Simulation summary

Crystal; Symmetry; Theory; Result
orthorhombic SnNa4O4; Cmcm; r²SCAN; "electron density of states mass 0.41 m_e; effective density of conduction states at 300 K 6.5e+18 per cm³; distance to the next conduction band 2.43 eV; hole mass 5.6 m_e; hole density of states mass 7.1 m_e; effective density of valence states at 300 K 4.8e+20 per cm³"
trigonal OsPtSrO6; P312; r²SCAN shifted to the HSE06 gap; "calculated onset above band gap 0.25 eV; onset of direct absorption at 10 per μm 1.46 eV; direct absorption at 589 nm 0.11 per μm; efficiency of an ideal solar cell 0.5 μm thick by direct absorption 22.5 %"
monoclinic AgNaRbCl3; P21/m; r²SCAN+rVV10; energy of formation -1.66 eV per atom
rhombohedral InBiS2; R3m; r²SCAN with spin–orbit coupling; "valence spin splitting 200 meV; valence spin splitting coefficient α 1.2 eV Å; conduction spin splitting 430 meV; conduction spin splitting coefficient α 2.6 eV Å"
hexagonal AlNb3B8; P6/mmm; r²SCAN; "electrons per atom (filled shells, Nb 4d) 4.1; band centre from the Fermi level (filled shells, Nb 4d) -4.29 eV; electrons per atom (filled shells, Al 3p) 1.4; band centre from the Fermi level (filled shells, Al 3p) -8.69 eV; electrons per atom (filled shells, B 2p) 2.6; band centre from the Fermi level (filled shells, B 2p) -5.98 eV"
C14H18O4; P21; r²SCAN+rVV10; "hole mass (at 14° from c) 3.9 m_e; hole mass (along b) 12 m_e; hole mass (at 14° from the normal to the bc plane) 16 m_e"
orthorhombic GaIr6Sc5; Immm; r²SCAN; "plasma frequency 1.98 eV; rms Fermi velocity 4.97 ×10⁵ m/s; resistivity times mean free path 66.4 ×10⁻¹⁶ Ω m²; lowest plasma frequency 1.85 eV; highest plasma frequency 2.06 eV; resistivity times mean free path along best axis 64.1 ×10⁻¹⁶ Ω m²"
monoclinic IrGeAs; P21/c; r²SCAN; "states at the Fermi level per eV per atom of its element (Ir 5d) 0.033; states at the Fermi level per eV per atom of its element (Ge 4s) 0.002; states at the Fermi level per eV per atom of its element (Ge 4p) 0.022; states at the Fermi level per eV per atom of its element (As 4s) 0.001; states at the Fermi level per eV per atom of its element (As 4p) 0.029"
monoclinic PtTa2Se2S4; C2/m; r²SCAN+rVV10; "wavelength (dip in reflectance) 700 nm; reflectance (dip in reflectance) 28 %"
hexagonal BiZnK; P63/mmc; r²SCAN+rVV10; calculated band gap 0.00 eV
UPt2Si2; C2/m; r²SCAN; sizes of spin moments (with spin-orbit coupling, U) 2.17 μB
trigonal Na2SeF6; P-31m; r²SCAN; "hole mass (in the ab plane) 5.8 m_e; hole mass (along c) 2.7 m_e"